First-principles data

Calculations on WF6 on an initially clean (111) surface of CoSi2, topmost layers Si-Co-Si (coverage 0.91 per nm², intact) with r2SCAN+rVV10 (remark: at best metastable, as a reacted form is lower in r2SCAN+rVV10) yield a shortest non-bonded adsorbate W to surface Si distance of 4.07 Å and a maximum change in W–F bond length upon adsorption of 0.009 Å.